| Compound | Symmetry | System | Theory | Length of the shortest H–Hf bond at the defect center in a supercell of 96 lattice sites with single-k-point sampling [Å] | Defect bond length d_F-H from a single-k-point calculation in the 96-site supercell [Å] |
|---|---|---|---|---|---|
| HfO2 | Pca21 | F on O's site next to interstitial H, charge -2, at a 3-fold site of O, C1 symmetry | HSE06 at r2SCAN's lattice | 1.909 | 2.187 |